Calculated properties

| crystal | symmetry | theory | result |
|---|---|---|---|
| monoclinic ScCa₂SrSe₄ | P2/m | r2SCAN+rVV10 | Vzz(Sr) -1.16 ×10²¹ V/m²; EFG asymmetry parameter η at the Sr site 0.30; abs(CQ) for Sr 8.54 MHz; highest zero-field quadrupole resonance frequency of the Sr nuclei 1.41 MHz; Vzz(Sc) -0.32 ×10²¹ V/m²; EFG asymmetry parameter η at the Sc site 0.46 |
| tetragonal AuTh₂ | I4/mcm | DFT-r2SCAN | Vzz(Th) -39.4 ×10²¹ V/m²; EFG asymmetry parameter η at the Th site 0.46; abs(CQ) for Th 2960 MHz; highest zero-field quadrupole resonance frequency of the Th nuclei 855 MHz |
| monoclinic Y₅Sr | Cm | DFT-r2SCAN | Vzz(Sr) 2.33 ×10²¹ V/m²; EFG asymmetry parameter η at the Sr site 0.80; abs(CQ) for Sr 17.2 MHz; highest zero-field quadrupole resonance frequency of the Sr nuclei 2.72 MHz |
| orthorhombic AlZnPd₂Sr₂ | Ibam | DFT-r2SCAN | Vzz(Sr) 1.94 ×10²¹ V/m²; EFG asymmetry parameter η at the Sr site 0.05; abs(CQ) for Sr 14.3 MHz; highest zero-field quadrupole resonance frequency of the Sr nuclei 2.38 MHz; Vzz(Pd) -1.93 ×10²¹ V/m²; EFG asymmetry parameter η at the Pd site 0.05 |
| Ti2SeS3 | R-3m | r2SCAN+rVV10 | Vzz(Se) -2.68 ×10²¹ V/m²; EFG asymmetry parameter η at the Se site 0.00; Vzz(S) -1.76 ×10²¹ V/m²; EFG asymmetry parameter η at the S site 0.21; abs(CQ) for S 2.95 MHz; highest zero-field quadrupole resonance frequency of the S nuclei 1.49 MHz |
| monoclinic Mg₂BaSi₂O₇ | C2/c | DFT-r2SCAN | Vzz(Ba) -10.0 ×10²¹ V/m²; EFG asymmetry parameter η at the Ba site 0.83; abs(CQ) for Ba 57.3 MHz; highest zero-field quadrupole resonance frequency of the Ba nuclei 31.8 MHz |
| monoclinic Fe₂Sb₃Te | Pm | DFT-r2SCAN | Vzz(Te) -11.2 ×10²¹ V/m²; EFG asymmetry parameter η at the Te site 0.64 |
| orthorhombic CeI₃Br | Cmcm | r2SCAN+rVV10 | Vzz(Br) 6.05 ×10²¹ V/m²; EFG asymmetry parameter η at the Br site 0.16; abs(CQ) for Br 45.2 MHz; highest zero-field quadrupole resonance frequency of the Br nuclei 22.7 MHz |
| orthorhombic Cr₂Mo₂Ti | Cmcm | DFT-r2SCAN | Vzz(Ti) 0.24 ×10²¹ V/m²; EFG asymmetry parameter η at the Ti site 0.58; abs(CQ) for Ti 1.44 MHz; highest zero-field quadrupole resonance frequency of the Ti nuclei 0.297 MHz |
| orthorhombic AlZn₂Ir₂NiTi₃ | Amm2 | DFT-r2SCAN | Vzz(Ni) 5.24 ×10²¹ V/m²; EFG asymmetry parameter η at the Ni site 0.10; abs(CQ) for Ni 20.5 MHz; highest zero-field quadrupole resonance frequency of the Ni nuclei 10.3 MHz; Vzz(Zn) 3.80 ×10²¹ V/m²; EFG asymmetry parameter η at the Zn site 0.33 |
| LaAu5In | I-4m2 | DFT-r2SCAN | Vzz(La) -3.50 ×10²¹ V/m²; EFG asymmetry parameter η at the La site 0.00; abs(CQ) for La 17.4 MHz; highest zero-field quadrupole resonance frequency of the La nuclei 3.73 MHz; Vzz(In) -5.61 ×10²¹ V/m²; EFG asymmetry parameter η at the In site 0.00 |
| orthorhombic Ru₂BaGe₂ | Fddd | DFT-r2SCAN | Vzz(Ba) 11.4 ×10²¹ V/m²; EFG asymmetry parameter η at the Ba site 0.66; abs(CQ) for Ba 65.0 MHz; highest zero-field quadrupole resonance frequency of the Ba nuclei 34.8 MHz; Vzz(Ru) 5.35 ×10²¹ V/m²; EFG asymmetry parameter η at the Ru site 0.63 |